Simulation summary

r2SCAN+rVV10 run on Hg2GeTe4 (I-4), (001) surface finished: γ_surf = 0.33 J/m^2